DFT results

[r2SCAN+rVV10] bare GaN(10-10), surface Ga atom (bonded to 3 N, and to Br of the adsorbate; 0.1 Å above the adsorbate-free surface's top heavy atom) beside reacted HBr (split into Br (on Ga) and H (on N)), coverage 1.01 per nm² (remark: other products may be lower): distance from Ga to its nearest bonded N neighbour = 1.94 Å, max. Ga-N bond distance = 1.95 Å, Ga(surface)-Br(adsorbate) bond distance = 2.32 Å